{"formula": "monoclinic NbAlO4", "xc": "r²SCAN", "me* [m_e]": 1.90}